{"compound": "encounter complex of Zn(C2H5)2 and CH3CH(CH3)OH in the gas-phase protolysis yielding Zn(CH3CH(CH3)O)(C2H5) and C2H6", "system": "singlet", "method": "PBE0-D3(BJ)//ωB97X-D3(BJ)", "remark": "not checked against measurements", "H(298 K) − ΣH(free reactants, 298 K) [kJ mol⁻¹]": -29.1}
{"compound": "reaction Ir(cod)Cp(g) + 13 NH3(g) → Ir(s) + 13 HCN(g) + 43/2 H2(g)", "system": "cod: 1,5-cyclooctadiene", "method": "RPBE//rev-vdW-DF2", "remark": "this method missed its lab check, putting depositions too far uphill", "electronic energy change of the reaction, ΔE [eV]": 25.43, "thermodynamic driving force as ΔG of reaction at 200 °C, each gas at 1 bar [eV]": 7.06, "thermodynamic driving force as ΔG of reaction at 300 °C, each gas at 1 bar [eV]": 4.27, "thermodynamic driving force as ΔG of reaction at 400 °C, each gas at 1 bar [eV]": 1.42}
{"compound": "Si(100)-(2×1):OH,H with one OH and one H per dimer and the OH groups aligned along one side of the row", "system": "reaction O-H* + Hf(NEtMe)4 → O-Hf(NEtMe)3* + HNEtMe (first ligand exchange), 1.18 nm² cell", "method": "r2SCAN+rVV10", "remark": "this method missed its lab check on barriers; no saddle was found; the barrier from the intact adsorbed state is unknown", "activation energy relative to the initial point of the path [eV]": 0.00, "max(Ej − Ei) over all states i and later states j of the reaction path, including the desorbed state [eV]": 0.74}
{"compound": "gaseous TiF4(CO)", "system": "name: carbonyltetrafluorotitanium", "method": "ωB97X-D3(BJ)", "net atomic charge of titanium in the Hirshfeld scheme [e]": 0.75, "lowest F Hirshfeld atomic charge [e]": -0.22, "highest q_Hirshfeld among the F atoms [e]": -0.21, "carbonyl ligand Hirshfeld charge q(CO) [e]": 0.12}